Simulation summary

PET-OMAD-S (machine-learned potential) run on Ti2CN (space group Cmc21) finished: E_form = -0.9 eV atom⁻¹
r2SCAN run on ZrCdIn2 (space group P4/mmm) finished: E_form = -0.3 eV atom⁻¹
SG4 run on Ge5S2Se2Te (space group R3m) (remark: doubtful: it includes the strain energy of another functional's geometry) finished: E_form = -0.2 eV atom⁻¹
r2SCAN-L run on MgZn2O3 (space group Cmc21) (remark: doubtful: it includes the strain energy of another functional's geometry) finished: E_form = -2.0 eV atom⁻¹
WC run on Hf6NiPt (space group Pm-3) (remark: doubtful: it includes the strain energy of another functional's geometry) finished: E_form = -0.3 eV atom⁻¹
PBEsol run on Ba2FeCd (space group R3m) finished: E_form = 0.3 eV atom⁻¹
r2SCAN run on LaZnSi (space group Pmmm) finished: E_form = -0.7 eV atom⁻¹
PET-OMat-S (machine-learned potential) run on WCoCu (space group Imm2) finished: E_form = 0.2 eV atom⁻¹
r2SCAN run on LaTi2Ge4 (space group I4/mmm) finished: E_form = -0.5 eV atom⁻¹
SevenNet-0 (machine-learned potential) run on WRu3Co2 (space group P-6m2) finished: E_form = 0.1 eV atom⁻¹
MS-B86bl run on YTiInAl (space group P4mm) (remark: not the ground state) finished: E_form = -0.3 eV atom⁻¹
PET-OMAD-S (machine-learned potential) run on Li6Cl2IBr3 (space group P1) finished: E_form = -1.7 eV atom⁻¹
r2SCAN run on FrLiMgTeSe (space group C2221) finished: E_form = -1.4 eV atom⁻¹
MACE-MPA-0 (machine-learned potential) run on Pb2Zn2S3Te (space group Pm) finished: E_form = -0.5 eV atom⁻¹
r2SCAN run on Ti4CoP (space group I422) finished: E_form = -0.6 eV atom⁻¹
MACE-MPA-0 (machine-learned potential) run on Ba2CdAs2 (space group Cmc21) finished: E_form = -0.9 eV atom⁻¹
HSE06 run on Ge2SSeTe2 (space group Pm) (remark: doubtful: it includes the strain energy of another functional's geometry) finished: E_form = -0.1 eV atom⁻¹
PBEsol run on AgVO3 (space group Cm) finished: E_form = -1.6 eV atom⁻¹
r2SCAN run on BaAl2AgGe (space group I4mm) finished: E_form = -0.4 eV atom⁻¹
LDA run on InGaB2N4 (space group I-42m) (remark: doubtful: it includes the strain energy of another functional's geometry) finished: E_form = -0.5 eV atom⁻¹
N12 run on Cu2CdSnSeTe3 (space group Cm) finished: E_form = -0.2 eV atom⁻¹
SG4 run on NbTe2Cl2 (space group C2/m) (remark: doubtful: it includes the strain energy of another functional's geometry) finished: E_form = -0.7 eV atom⁻¹
r2SCAN run on beta-WSnO4 finished: E_form = -2.0 eV atom⁻¹; vs experiment: WSnO4 (phase not stated): formation enthalpy -1163 kJ/mol (298 K)
PET-OMAD-S (machine-learned potential) run on AgZnIn (space group F-43m) finished: E_form = 0.1 eV atom⁻¹